Computed values

Crystal & Case & Functional & Remark & Result \\
\hline
the aqueous cleavage of the Zr-N bond of Zr(OH)3-NHZr(OH)3 (a cluster model of the oxidised surface of a nitride of Zr) by HF & 3 further explicit waters, etchant at 1 mol/L, a path on which the metal first binds the new group & ωB97M-V/C-PCM//B3LYP-D4 & this method missed its lab check; the metal has fewer neighbors than in many solids, so may react far more easily than its film; the metal may hold too few waters; ωB97M-V's barriers on metals are below measured ones; forms with a further bridge, which can be much lower, were left out & activation free energy at 25 °C (largest rise from the reactants or any earlier minimum) 70.6 kJ/mol; log10 of the per-bond transition state theory rate in s⁻¹ at 25 °C in 1 M etchant 0.4 \\
the aqueous cleavage of the Si-Ge bond of SiF3-Ge(SiH3)3 (a cluster model of SiGe) by OH⁻ & 3 further explicit waters, etchant at 1 mol/L, associative path & LC-ωPBE-D3(BJ)/SMD//B3LYP-D4 & this method missed its lab check; rough, as its top isn't a saddle; ωB97M-V's barriers for Ge and SiGe are far above those from measured etch rates & activation free energy at 25 °C (largest rise from the reactants or any earlier minimum) 46.1 kJ/mol; log10 of the per-bond transition state theory rate in s⁻¹ at 25 °C in 1 M etchant 4.7 \\
Si–H bond of SiH$_{2}$(NH$_{2}$)–H, a polysilazane or hydrogen-rich nitride cluster model, cleaved by HF$_{2}$⁻ in water & 3 additional explicit water molecules, 1 M etchant, associative mechanism & DLPNO-CCSD(T)/CBS//B3LYP-D4 plus ωB97M-V/SMD solvation & this method missed its lab check; probably overstates the barrier, as another protonated group would leave first & activation free energy at 25 °C (largest rise from the reactants or any earlier minimum) 71.5 kJ/mol; log10 of the per-bond transition state theory rate in s⁻¹ at 25 °C in 1 M etchant 0.3 \\
the aqueous cleavage of the Y-O bond of Y(OH)F(H2O)-OY(OH)2(H2O) (a cluster model of Y2O3) by HF with H3O⁺ & 3 further explicit waters, etchant at 1 mol/L, its parts already together, an alternative to the lowest path found, a path on which the metal first binds the new group & PBE0-D3(BJ)/SMD//B3LYP-D4 & this method missed its lab check; the metal has fewer neighbors than in many solids, so may react far more easily than its film; the metal may hold too few waters; ωB97M-V's barriers on metals are below measured ones; forms with a further bridge, which can be much lower, were left out & activation free energy at 25 °C (largest rise from the reactants or any earlier minimum) 52.6 kJ/mol \\
Ge–Si bond cleavage in GeH$_{2}$F-SiH$_{3}$ (a cluster model of SiGe) by HF$_{2}$⁻ in aqueous solution & with 3 extra explicit solvent waters and 1 molar etchant, a second alternative (associative) to the lowest-lying pathway found & r2SCAN-D4/SMD//B3LYP-D4 & this method missed its lab check; rough, as a constrained structure stands in for a saddle; ωB97M-V's barriers for Ge and SiGe are far above those from measured etch rates & activation free energy at 25 °C (largest rise from the reactants or any earlier minimum) 143.6 kJ/mol \\
the aqueous cleavage of the Ge-Ge bond of GeH2-Ge on an edge of a ten-atom cage cut from germanium and capped with H, as on a (100) face (a cluster model of germanium) by F⁻ & 3 further explicit waters, etchant at 1 mol/L, direct path with no adduct & ωB97M-V/C-PCM//B3LYP-D4 & this method missed its lab check; ωB97M-V's barriers for Ge and SiGe are far above those from measured etch rates & activation free energy at 25 °C (largest rise from the reactants or any earlier minimum) 150.9 kJ/mol; log10 of the per-bond transition state theory rate in s⁻¹ at 25 °C in 1 M etchant -13.6 \\
SiF$_{3}$-OAl(OH)$_{3}$⁻ Si-O bond cleaved by HF$_{2}$⁻ in water (cluster model of Al silicate) & microsolvated by 3 extra waters, 1 mol/L etchant, associative route, not the most favorable path found & ωB97M-V/C-PCM//B3LYP-D4 & this method missed its lab check; continuum solvation is poor at so high a charge; the metal has fewer neighbors than in many solids, so may react far more easily than its film; the metal may hold too few waters; forms with a further bridge, which can be much lower, were left out & activation free energy at 25 °C (largest rise from the reactants or any earlier minimum) 49.4 kJ/mol \\
aqueous cleavage of the Hf-N bond of Hf(NH2)3-NHHf(NH2)3 (a cluster model of a nitrogen-rich nitride of Hf) by F⁻ & +3 explicit H₂O, c(etchant) = 1 mol/L, metal first coordinates the entering group, alternative to the most favorable path found & LC-ωPBE-D3(BJ)/SMD//B3LYP-D4 & this method missed its lab check; rough, as a constrained structure stands in for a saddle; the metal has fewer neighbors than in many solids, so may react far more easily than its film; the metal may hold too few waters; ωB97M-V's barriers on metals are below measured ones; forms with a further bridge, which can be much lower, were left out & activation free energy at 25 °C (largest rise from the reactants or any earlier minimum) 67.8 kJ/mol \\
the aqueous oxidation of the Si-H bond of SiH2(SiH3)-H (a cluster model of silicon) by H2O2 with HF & 3 further explicit waters, etchant at 1 mol/L, its parts already together, an alternative to the lowest path found, one-step oxidation & ωB97M-V/C-PCM//B3LYP-D4 & this method missed its lab check & activation free energy at 25 °C (largest rise from the reactants or any earlier minimum) 146.9 kJ/mol \\
the aqueous cleavage of the Si-N bond of Si(OSiH3)(NH2)2-NHSiH3 (a cluster model of silicon oxynitride) by H2F3⁻ & 3 further explicit waters, etchant at 1 mol/L, associative path & r2SCAN-D4/SMD//B3LYP-D4 & this method missed its lab check; probably overstates the barrier, as another protonated group would leave first; ωB97M-V's Si-N barriers are far below those from measured etch rates & activation free energy at 25 °C (largest rise from the reactants or any earlier minimum) 55.7 kJ/mol; log10 of the per-bond transition state theory rate in s⁻¹ at 25 °C in 1 M etchant 3.0 \\
reaction Si(CH$_{3}$)(NH$_{2}$)$_{2}$-NHSiH$_{3}$ + HF + HCl (aq, Si-N cleavage, SiCN cluster model) & reactants plus 3 explicit H2O, preformed etchant complex conc. 1 M, associative mechanism & ωB97M-V/C-PCM//B3LYP-D4 & this method missed its lab check; probably overstates the barrier, as another protonated group would leave first; ωB97M-V's Si-N barriers are far below those from measured etch rates & activation free energy at 25 °C (largest rise from the reactants or any earlier minimum) 61.6 kJ/mol; log10 of the pseudo-first-order Eyring rate constant per bond in s⁻¹ at 25 °C and 1 mol/L preassociated etchant 2.0 \\
aqueous oxidation of the Si-Ge bond of Si(OH)2-Ge on an edge of a ten-atom cage cut from silicon and capped with H, as on a (100) face, with Si elsewhere (a cluster model of SiGe) by H2O2 & stepwise oxidative pathway, 1 M etchant, 3 added explicit waters & r2SCAN-D4/SMD//B3LYP-D4 & this method missed its lab check; ωB97M-V's barriers for Ge and SiGe are far above those from measured etch rates & activation free energy at 25 °C (largest rise from the reactants or any earlier minimum) 51.5 kJ/mol; log10 of the per-bond transition state theory rate in s⁻¹ at 25 °C in 1 M etchant 3.8 \\
reaction of H$_{3}$O⁺(aq) with the SiO$_{2}$ model cluster Si(OH)$_{3}$-OSi(OSiH$_{3}$)$_{3}$ that hydrolyzes the Si–O bond & 3 additional explicit water molecules, 1 M etchant, associative mechanism & PBE0-D3(BJ)/SMD//B3LYP-D4 & this method missed its lab check; probably too high, as the hydronium must stay beside the bond & activation free energy at 25 °C (largest rise from the reactants or any earlier minimum) 88.3 kJ/mol; log10 of the per-bond transition state theory rate in s⁻¹ at 25 °C in 1 M etchant -2.7 \\
Si–N bond cleavage by HF together with H$_{3}$O⁺ in the silicon nitride cluster model Si(NHSiH$_{3}$)$_{2}$(NH$_{2}$)-NH$_{2}$ in aqueous solution & reactants plus 3 explicit H2O, preformed etchant complex conc. 1 M, associative mechanism & r2SCAN-D4/SMD//B3LYP-D4 & this method missed its lab check; rough, as its top isn't a saddle; ωB97M-V's Si-N barriers are far below those from measured etch rates & activation free energy at 25 °C (largest rise from the reactants or any earlier minimum) 38.0 kJ/mol; log10 of the pseudo-first-order Eyring rate constant per bond in s⁻¹ at 25 °C and 1 mol/L preassociated etchant 6.1 \\
wet-etch step in which aqueous F⁻ with NH$_{4}$⁺ cleaves the Si-Si bond of SiH$_{2}$(OH)-SiH$_{3}$ (cluster model of Si) & microsolvated by 3 additional H2O, c(preassociated etchant) = 1 mol/L, competing associative path, not the lowest path found & ωB97M-V/C-PCM//B3LYP-D4 & this method missed its lab check & activation free energy at 25 °C (largest rise from the reactants or any earlier minimum) 57.1 kJ/mol \\
reaction of H$_{3}$O⁺(aq) with the Ga$_{2}$O$_{3}$ model cluster GaCl$_{2}$(H$_{2}$O)-OGa(OH)$_{2}$(H$_{2}$O) that hydrolyzes the Ga–O bond & 1 M etchant, +3 explicit H2O, hydrolytic cleavage & r2SCAN-D4/SMD//B3LYP-D4 & this method missed its lab check; the metal has fewer neighbors than in many solids, so may react far more easily than its film; the metal may hold too few waters; ωB97M-V's barriers on metals are below measured ones; forms with a further bridge, which can be much lower, were left out & activation free energy at 25 °C (largest rise from the reactants or any earlier minimum) 22.5 kJ/mol; log10 of the per-bond transition state theory rate in s⁻¹ at 25 °C in 1 M etchant 8.8 \\
H$_{2}$O$_{2}$/F⁻ oxidation of the Si-Si bond in the silicon cluster model SiH(SiH$_{3}$)F-SiH$_{3}$, in water & 3 extra waters included explicitly, relative to the preassociated etchant at 1 M, multistep oxidation path & ωB97M-V/C-PCM//B3LYP-D4 & this method missed its lab check & largest free energy barrier at 25 °C measured from the reactants or any preceding on- or off-pathway minimum 47.0 kJ/mol; log10 of the pseudo-first-order Eyring rate constant per bond in s⁻¹ at 25 °C and 1 mol/L preassociated etchant 4.6 \\
aluminum silicate model compound SiF$_{3}$-OAl(OH)$_{2}$(H$_{2}$O) undergoing Si–O cleavage by HF$_{2}$⁻ in aqueous medium & 3 additional explicit water molecules, 1 M etchant, associative mechanism & ωB97M-V/SMD//B3LYP-D4 & this method missed its lab check; another path, with a much lower barrier, may be taken instead; the metal has fewer neighbors than in many solids, so may react far more easily than its film; the metal may hold too few waters; forms with a further bridge, which can be much lower, were left out & activation free energy at 25 °C (largest rise from the reactants or any earlier minimum) 44.9 kJ/mol; log10 of the per-bond transition state theory rate in s⁻¹ at 25 °C in 1 M etchant 4.9 \\
aqueous cleavage of the Si-C bond of Si(OH)2-CH2 in the ring Si(OH)2CH2(SiH2CH2)2 (a cluster model of SiC or SiCO) by HF & 3 additional explicit water molecules, 1 M etchant, associative mechanism & LC-ωPBE-D3(BJ)/SMD//B3LYP-D4 & this method missed its lab check; a lower path may exist & activation free energy at 25 °C (largest rise from the reactants or any earlier minimum) 183.1 kJ/mol; log10 of the per-bond transition state theory rate in s⁻¹ at 25 °C in 1 M etchant -19.3 \\
HO$_{2}$⁻-induced In–O scission in In(OH)$_{2}$(H$_{2}$O)-OIn(OH)$_{2}$(H$_{2}$O) (a cluster mimicking In$_{2}$O$_{3}$) in aqueous medium via a pathway that preserves the reagent's O–O bond & pathway with the entering group first bound to the metal, at 1 M etchant with 3 more explicit waters & PBE0-D3(BJ)/SMD//B3LYP-D4 & this method missed its lab check; the metal has fewer neighbors than in many solids, so may react far more easily than its film; the metal may hold too few waters; ωB97M-V's barriers on metals are below measured ones; forms with a further bridge, which can be much lower, were left out & activation free energy at 25 °C (largest rise from the reactants or any earlier minimum) 33.2 kJ/mol; log10 of the per-bond transition state theory rate in s⁻¹ at 25 °C in 1 M etchant 7.0 \\
the aqueous cleavage of the Ga-O bond of Ga(OH)2(H2O)-OZn(OH)(H2O)2 (a cluster model of an oxide of In, Ga, Zn or Sn, such as IGZO or ITO) by HCl & 3 further explicit waters, etchant at 1 mol/L, its parts already together, an alternative to the lowest path found, a path on which the metal first binds the new group & PBE0-D3(BJ)/SMD//B3LYP-D4 & this method missed its lab check; the metal has fewer neighbors than in many solids, so may react far more easily than its film; the metal may hold too few waters; ωB97M-V's barriers on metals are below measured ones; forms with a further bridge, which can be much lower, were left out & activation free energy at 25 °C (largest rise from the reactants or any earlier minimum) 51.2 kJ/mol \\
aqueous etch step in which H$_{3}$PO$_{4}$ breaks the Si-O bond of the Zr-silicate cluster SiF$_{3}$-OZr(OH)$_{3}$ & 3 additional explicit water molecules, 1 M etchant, associative mechanism & LC-ωPBE-D3(BJ)/SMD//B3LYP-D4 & this method missed its lab check; rough, as its top isn't a saddle; the metal has fewer neighbors than in many solids, so may react far more easily than its film; the metal may hold too few waters; forms with a further bridge, which can be much lower, were left out & activation free energy at 25 °C (largest rise from the reactants or any earlier minimum) 64.0 kJ/mol; log10 of the per-bond transition state theory rate in s⁻¹ at 25 °C in 1 M etchant 1.6 \\
HF-mediated Si–O bond scission in the SiO$_{2}$ model cluster Si(OH)$_{2}$F-OSiH$_{3}$ in water & microsolvated by 6 extra waters, 1 mol/L etchant, associative route, not the most favorable path found & r2SCAN-D4/SMD//B3LYP-D4 & this method missed its lab check & activation free energy at 25 °C (largest rise from the reactants or any earlier minimum) 35.6 kJ/mol \\
HF$_{2}$⁻-mediated aqueous cleavage, with NH$_{4}$⁺, of the Si-Si bond of SiF$_{2}$-Si on a cage edge, in a ten-atom silicon cluster model capped with H mimicking a (100) face & reactants plus 3 explicit H2O, preformed etchant complex conc. 1 M, associative mechanism & LC-ωPBE-D3(BJ)/SMD//B3LYP-D4 & this method missed its lab check & activation free energy at 25 °C (largest rise from the reactants or any earlier minimum) 75.7 kJ/mol; log10 of the pseudo-first-order Eyring rate constant per bond in s⁻¹ at 25 °C and 1 mol/L preassociated etchant -0.5 \\